When MgCd₅S₃Se₃ (space group P3m1, trigonal) is calculated with HSE06@PBE, the calculated direct band gap is 1.633 eV.
When BaSrHfTiO₆ (space group Pmmm, orthorhombic) (-1.5% uniaxial strain along [001]) is calculated with GGA-PBEsol, the V/N is 13.0 Å³/atom.